DFT results

[PET-OMAD-S (machine-learned potential)] rhombohedral ordered Si0.25Ge0.75 (space group R3m, No. 160): average volume per atom = 22 Å^3/atom
[LAK] hexagonal FeS (space group P63/mmc, No. 194) (remark: doubtful): average band velocity magnitude at E_F = 1.876 10⁵ m/s
[HSE06 hybrid DFT] tetragonal ordered Ag2Te0.5S2.5 (space group I4/m, No. 87): average DOS within approximately ±0.2 eV of the Fermi level = 0.390 states/eV per atom
[r2SCAN meta-GGA] tetragonal CuNiCo (space group P4/nmm, No. 129): lattice parameter a = 2.496 Å, cell parameter along the c axis = 10.49 Å, mass per unit volume = 9.212 g/cm³, ⟨d_NN⟩ = 2.463 Å, closest interatomic contact involving nickel = 2.446 Å
[SevenNet-0 (machine-learned potential)] orthorhombic RuYbS3 (space group Pnma, No. 62) (remark: doubtful: it relaxed to a cell whose proportions differ from the given one's by over 8%): lowest optical-branch frequency at the BZ center (negative for an imaginary mode) = 54.38 1/cm
[r2SCAN meta-GGA] orthorhombic Th4N2Sb2SO (space group C222, No. 21): mass per unit volume = 9.036 g/cm³, ⟨d_NN⟩ = 2.615 Å, lattice parameter a = 5.903 Å, lattice constant b = 13.16 Å, cell parameter along the c axis = 5.904 Å, average Sb-site bond length (20 nearest neighbors) = 3.817 Å
[r2SCAN meta-GGA] monoclinic PdTcO4 (space group P21/c, No. 14), +3% biaxial strain in the (001) plane: average DOS within approximately ±0.4 eV of the Fermi level = 0.532 states/eV per atom, mean biaxial stress (tension positive) = 6.412 GPa
[PET-OMat-S (machine-learned potential)] trigonal ordered MgS0.25Te0.75 (space group P3m1, No. 156) (remark: without LO-TO splitting): maximum zone-center phonon frequency (no LO-TO splitting) = 354 1/cm
[r2SCAN meta-GGA] rhombohedral IrSc3O6 (space group R-3, No. 148), -1% biaxial strain in the (0001) plane: ΔE vs. the undeformed cell = 1.772 meV/atom, mean biaxial stress (tension positive) = -2.199 GPa
[GGA-PBEsol] tetragonal Cu4La4O4SSe3 (space group P4mm, No. 99): average volume per atom = 17 Å^3/atom
[r2SCAN meta-GGA] rhombohedral CdFr4P2 (space group R-3m, No. 166): CBM effective mass = 0.23 mₑ
[r2SCAN meta-GGA] rhombohedral PdCo4Fe2 (space group R3m, No. 160): total magnetic moment per atom = 1.9 μB/atom
[DFT-LDA] monoclinic SnCd4SiO8 (space group P2/m, No. 10) (remark: doubtful: it includes the strain energy of another functional's geometry): E_f = -1.8 eV/atom
[r2SCAN meta-GGA] monoclinic In2ScSiSe2 (space group C2/c, No. 15), at 1 GPa: average DOS within approximately ±0.4 eV of the Fermi level = 0.233 states/eV per atom
[GGA-PBEsol] tetragonal UNa2F8 (space group I4/mmm, No. 139), +2.4% biaxial strain in the (001) plane: average volume per atom = 15 Å^3/atom
[rev-vdW-DF2] gamma-SeO2 (space group Pmc21), -3% biaxial strain in the (001) plane, other dimensions held (remark: doubtful): CBM effective mass = 1.84 mₑ
[DSH] ScI3 (space group P63/m), started as P63/m: calculated direct band gap = 3.902 eV
[rSCAN] C15 Co2Nb (space group Fd-3m, No. 227): calculated band gap = 0.0 eV; vs experiment: band gap 0 eV (MgCu2 type, a metal, no gap)
[HSE06 hybrid DFT] orthorhombic Cu4Ni3Ru (space group Cmm2, No. 35): average DOS within approximately ±0.2 eV of the Fermi level = 0.347 states/eV per atom, spin polarisation in the vicinity of the Fermi level = -33.93 %, maximum site-projected spin moment = 1.588 μB
[DFT-LDA] tetragonal Al4CuIr3 (space group I4/mmm, No. 139), I4/mmm order with 42% unlike pairs (remark: doubtful: it includes the strain energy of another functional's geometry): E_f = -0.8 eV/atom
[GGA-PBEsol] InCuS (space group Pnma): average volume per atom = 19 Å^3/atom
[r²SCAN+rVV10] trigonal ordered Sn0.375Si0.625C (space group P3m1, No. 156), at 1 GPa: average DOS within approximately ±0.4 eV of the Fermi level = 0.170 states/eV per atom
[HSE06 hybrid DFT] ScGe2SbTe5 (space group P3m1), at 1 GPa: calculated direct band gap = 0.604 eV, harmonic average of the effective mass of holes over crystal directions = 0.115 mₑ
[GGA-PBEsol] orthorhombic Al2MoTi3 (space group Cmmm, No. 65), +1.5% biaxial strain in the (100) plane: average DOS within approximately ±0.4 eV of the Fermi level = 0.635 states/eV per atom, ΔE vs. the undeformed cell = 5.524 meV/atom, mean biaxial stress (tension positive) = 3.983 GPa